Calculated properties

orthorhombic NbWMo₂Se₈ (Imm2), neutral Mo on the Se site (Mo_Se) (site 4 of 4), pure-element reservoirs, 24-atom supercell; r²SCAN (remark: doubtful: it includes the strain energy of another functional's geometry); defect formation enthalpy ΔH_f: 3.73 eV
La3Pt3Ge (P-1), neutral Ge vacancy, 28-atom cell, from the pure elements; PBEsol; defect formation enthalpy ΔH_f: 1.69 eV
CoAl6Si2 (P31m), neutral Si vacancy, 27-atom cell, from the pure elements; SCAN+rVV10; defect formation enthalpy ΔH_f: 1.22 eV
tetragonal PtAgCu₃ (I4mm), neutral Pt on the Cu site (Pt_Cu) (next to 9 Cu and 4 Pt), pure-element reservoirs, 25-atom supercell; PET-OMat-S (machine-learned potential); defect formation enthalpy ΔH_f: 0.01 eV
Ga4Al2P3Sb3 (Pm), neutral Sb vacancy (next to 1 Al and 3 Ga), 24-atom cell, from the pure elements; LDA (remark: doubtful: it includes the strain energy of another functional's geometry); defect formation enthalpy ΔH_f: 2.78 eV
monoclinic FeCoAs₄ (P2/m), neutral Co vacancy (V_Co), pure-element reservoirs, 24-atom supercell; r²SCAN (remark: doubtful: it includes the strain energy of another functional's geometry); defect formation enthalpy ΔH_f: 2.47 eV
tetragonal La₂Zn₄Ga₃Sn (P4̄m2), neutral Zn vacancy (V_Zn) (site 3 of 3), pure-element reservoirs, 30-atom supercell; r²SCAN (remark: doubtful); defect formation enthalpy ΔH_f: 0.52 eV
trigonal In₆N₄PAs (P3m1), neutral As on the In site (As_In) (site 5 of 6), pure-element reservoirs, 36-atom supercell; MS1 (remark: doubtful: it includes the strain energy of another functional's geometry); defect formation enthalpy ΔH_f: 2.10 eV
copper iodide, neutral I vacancy (V_I) in a sheet, iodine-rich, 36 atoms/cell; LDA (remark: doubtful: it includes the strain energy of another functional's geometry); defect formation enthalpy ΔH_f: 2.97 eV
tetragonal Fe₃Co (I4/mmm), neutral Fe vacancy (V_Fe) (site 2 of 3), iron-rich, 32 atoms/cell; PBEsol; defect formation enthalpy ΔH_f: 2.41 eV
hexagonal MgCr₆P₄ (P6̄m2), neutral Mg on the Cr site (Mg_Cr) (11-fold site), pure-element reservoirs, 33-atom supercell; PBEsol; defect formation enthalpy ΔH_f: 1.30 eV
monoclinic W₃VS₇Se (Pm), neutral S vacancy (Vac_S) (site 1 of 7), pure-element reservoirs, 24-atom supercell; LDA (remark: doubtful: it includes the strain energy of another functional's geometry); defect formation enthalpy ΔH_f: 3.47 eV
tetragonal MgHfRh₄Zn₂ (P4/mmm), neutral Mg vacancy (V_Mg), pure-element reservoirs, 32-atom supercell; r²SCAN (remark: doubtful: it includes the strain energy of another functional's geometry); defect formation enthalpy ΔH_f: 3.12 eV
monoclinic Ag₃SbTe₄ (C2/m), neutral Te vacancy (V_Te) (next to 5 Ag and 1 Sb), pure-element reservoirs, 24-atom supercell; PET-MAD-S 1.6 (machine-learned potential); defect formation enthalpy ΔH_f: 0.51 eV
Ga3BN3P (P3m1), neutral Ga vacancy (site 1 of 3), 32-atom cell, from the pure elements; r²SCAN; defect formation enthalpy ΔH_f: 5.91 eV
trigonal Ta₂NbFe₈Ga (P3m1), neutral Fe vacancy (V_Fe) (site 4 of 4), pure-element reservoirs, 36-atom supercell; PET-OMat-S (machine-learned potential); defect formation enthalpy ΔH_f: 1.72 eV